First-principles data

Q: What does r2SCAN give for Hf3Ni2RhGa3 in P-62m?
A: The mean Bader charge (Hf) is 1.62 e, the mean Bader charge (Ni) is -1.35 e, the mean Bader charge (Rh) is -1.27 e and the mean Bader charge (Ga) is -0.30 e.

Q: What does r2SCAN give for Co2 Mn1 Sc2 in Immm?
A: The mean Bader charge (Sc) is 1.49 e, the mean Bader charge (Mn) is -0.20 e and the mean Bader charge (Co) is -1.39 e.

Task: estimate the r²SCAN+rVV10 result for Br8 In2 Rb1 U1 in P2/m.
Answer: mean Bader charge (Rb) 0.85 e, mean Bader charge (In) 0.95 e, mean Bader charge (U) 2.18 e and mean Bader charge (Br) -0.62 e

Q: What does r2SCAN give for As1 B2 Ir5 Mg2 in P4/mbm?
A: The mean Bader charge (Mg) is 1.67 e, the mean Bader charge (Ir) is -0.74 e, the mean Bader charge (B) is 0.13 e and the mean Bader charge (As) is 0.12 e.